Simulation summary

formula, symmetry, method, result
Rb3Sc2PaS6, C2/m, r²SCAN+rVV10, "electrons per atom (filled shells, Rb 4p) 6.0; band centre from the Fermi level (filled shells, Rb 4p) -12.96 eV; electrons per atom (filled shells, Sc 3d) 1.6; electrons per atom (filled shells, Pa 6d) 2.5; electrons per atom (filled shells, Pa 5f) 1.8; band centre from the Fermi level (filled shells, Pa 5f) -1.75 eV"
Ni3Fe(PO4)4, Pm, r²SCAN+U, magnetic moment 0.33 μB/atom